Computed values

cubic N1 Ta3 Zr3 in Fd-3m, cubic, point defect B_i; r²SCAN; Eb of one added B atom -0.10 eV; volume change on inserting one B atom 7.9 Å³; B-induced change in net cell magnetic moment (one atom added) 0.00 μ_B